Formula  Space group  Case  Theory  Result
orthorhombic ordered In0.5Ga0.5As0.5Sb0.5  Pmm2  -0.8% biaxial strain parallel to (100)  PBE  computed VBM–CBM gap 0.0 eV
orthorhombic W3ZrSi4  Cmc21  -  rSCAN  density of states within about 0.4 eV of the Fermi energy 0.548 states/eV per atom
tetragonal NiPdSi2  P4mm  -  PBEsol  compression modulus 179 GPa
tetragonal ordered Ga0.5Al0.5P  P-4m2  -1.6% biaxial strain parallel to (100)  PET-OMat-S (machine-learned potential)  average volume per atom 20 Å3/atom